## Si: the Si(001) surface with 4 Cl and 2 Si added, structure 7795db
PBEsol results
energy relative to the initial configuration: -1.93 eV